DFT results

Ti₆AsPO (#8); WC; formation energy -1.34 eV per atom
MnPd₁₄Ga (#123), zinc replacing palladium (ZnPd) (site 2 of 5), 1 out of 28; v2-sregTM (remark: doubtful); net spin moment of the cell 11.76 μB
SnGe5Se3S3 (Cm); PET-OMat-S (machine-learned potential); bulk modulus 34 GPa
B₄CO₄ (#82), (110) face, 4.0 Å thick layer; GW (G₀W₀@r2SCAN); computed band gap 7.13 eV